Crystal  Space group  Theory  Remark  net magnetic moment μ [μB per atom]
Mg1 O8 Pa3  Pm-3m, No. 221  HSE  the magnetic order is undecided  0.00